Calculated properties

CsBH2F2 (P-4m2), Pmm2 order with 0% unlike pairs by HSE06 → ρ 2.746 g/cm^3, average nearest-neighbor distance 1.630 Å, cell parameter a 5.402 Å, c 7.614 Å
Ti4CoCu8Al3 (P4/mmm), at 8 GPa by optB88-vdW → electronic DOS in a window of about ±0.4 eV centered on the Fermi energy 0.758 states/eV per atom, spin polarisation in the vicinity of the Fermi level -10.50 %, maximum atom-resolved spin moment 1.176 μ_B
Sn5S2SeTe2 (R-3m), ε_biax = +1.6% in the (0001) plane by GGA-PBEsol → E_strain 3.207 meV per atom, average in-plane normal stress (+ tensile, − compressive) 1.195 GPa
Ca2CrI6 (P-31m), at 1 GPa by MVS → electronic DOS in a window of about ±0.2 eV centered on the Fermi energy 0.539 states/eV per atom, spin polarisation in the vicinity of the Fermi level 100 %, maximum atom-resolved spin moment 3.885 μ_B
In3AlO (Pm-3m), on the lattice of Sc3AlO by MACE-MPA-0 (machine-learned potential) → polycrystalline longitudinal elastic wave velocity vl 3.388 km s⁻¹, vt (polycrystal) 2.375 km s⁻¹, ΘD (elastic) 298.6 K
SnSiO4 (Cc) by LDA (remark: doubtful: it relaxed to a cell whose proportions differ from the given one's by over 8%) → volume per atom 14.8 Å3/atom
WPd6Ga (P4/mmm), ε_biax = -1% in the (100) plane by GGA-PBEsol → electronic DOS in a window of about ±0.2 eV centered on the Fermi energy 0.689 states/eV per atom, E_strain 2.820 meV per atom, average in-plane normal stress (+ tensile, − compressive) -2.988 GPa
Pd2CoNiSb8 (P-1) by HSE06 → electronic DOS in a window of about ±0.4 eV centered on the Fermi energy 0.329 states/eV per atom